Simulation summary

With revPBE, we obtain for Ba2 O6 Ru1 Ta1 (No. 123) a total magnetic moment per atom of 0.10 μB per atom.
Calculations on copper cobalt tin selenide (Cu2CoSnSe4) (No. 42) with LDA yield a total magnetic moment per atom of 0.00 μB per atom.
Calculations on hexagonal BaVSe3 (-1% (0001) biaxial strain) with GGA-PBE yield a total magnetic moment per atom of 0.18 μB per atom.
With LDA, we obtain for Fe1 Mn1 V2 (No. 123) a total magnetic moment per atom of 0.13 μB per atom.
Calculations on Cr1 N3 W2 (No. 187) with GGA-PBEsol (remark: not the ground state) yield a total magnetic moment per atom of 0.29 μB per atom.
With GGA-PBEsol, we obtain for manganese titanate (MnTiO3) (No. 161) (-2.25% (0001) biaxial strain, out-of-plane dimension fixed) a total magnetic moment per atom of 0.00 μB per atom.
With WC, we obtain for Fe2 Pd1 (No. 71) a total magnetic moment per atom of 1.96 μB per atom.
Calculations on Co1 Cu2 Ni1 (No. 44) (under uniaxial strain of +1.5% in the [001] direction) with GGA-PBEsol yield a total magnetic moment per atom of 0.49 μB per atom.